Computed values

| Formula | System | Functional | Highest occupied orbital energy (2 Å apart) [eV] | Highest occupied orbital energy (2.2 Å apart) [eV] |
|---|---|---|---|---|
| an isolated pair of neutral Cl and La atoms | lowest electronic state found | scalar-relativistic r2SCAN | -2.62 | -2.88 |